When the reaction P-O + H2 → P-H + H-O of one molecule with one P-O bond in phosphosilicate glass (PSG) with P:Si = 1:8 (Si32P4O74 model) (at one typical 1.59 Å bond of the attacked PO4 unit, leaving O shared by 2 P with a bond angle of 133°, molecule adjacent prior to reaction) is calculated with r2SCAN+rVV10 (remark: the glass is a bond-switching model), the interatomic distance from the attacked P center to the leaving-group O is 1.59 Å, the interatomic distance from the attacked P center to the attacking H of the reacting molecule is 3.77 Å, the distance between the attacking H of the molecule and the transferred H is 0.75 Å and the O···H distance (leaving atom to transferred atom) is 2.92 Å.